Compound & Symmetry & System & Method & Remark & Electron affinity χ [eV] & expt. \\
\hline
Cd$_4$SSe$_3$ & No. 8 & (010) facet, film thickness 8.5 Å & DFT (PBEsol) & - & 4.27 & - \\
RuCoNiCu & No. 119 & (100) facet, film thickness 3.6 Å & DFT (LDA) & - & 5.06 & - \\
K$_2$Pb$_2$Si$_2$O$_7$ & No. 147 & (10$\bar{1}$0) facet, film thickness 5.0 Å & HSE06+D3(BJ) & - & 1.27 & - \\
InGaTe$_5$ & No. 82 & (100) facet, film thickness 7.9 Å & RPBE & - & 3.97 & - \\
Sn$_2$Ge$_2$SeS$_7$ & - & free-standing 2D crystal & DFT (PBEsol) & doubtful & 5.62 & - \\
Sb$_2$Te$_3$ & - & free-standing 2D crystal, in-plane strain ε$_{xx}$ = ε$_{yy}$ = -2% & PW91 & - & 3.95 & - \\
Tl$_2$ClI & No. 38 & free-standing 2D crystal, 2L & rev-vdW-DF2 & doubtful & 3.35 & - \\
In2PAs & R3m & (11-20) surface, 6.3 Å film & DFT (r2SCAN) & - & 4.45 & - \\
cristobalite-type AlPO4 & I-4 & (100) surface, 10.2 Å film & PBE0@PBE & - & 3.74 & - \\
alpha-quartz SiO2 & P3221 & (0001) surface, 7.4 Å film & PBEsol+D3(BJ) & - & 4.92 & SiO2 (amorphous): electron affinity = 0.9 eV (298 K) \\
PbS & No. 186 & (10$\bar{1}$0) facet, film thickness 3.6 Å & hybrid DFT (HSE06) & - & 3.16 & PbS (Fm-3m): electron affinity = 4.6 eV (300 K) \\
AlN & No. 225 & (001) facet, film thickness 10.1 Å & HSE06+D3(BJ) & - & 1.07 & AlN (phase not stated): electron affinity = 1.9 eV (clean surface, approximate) \\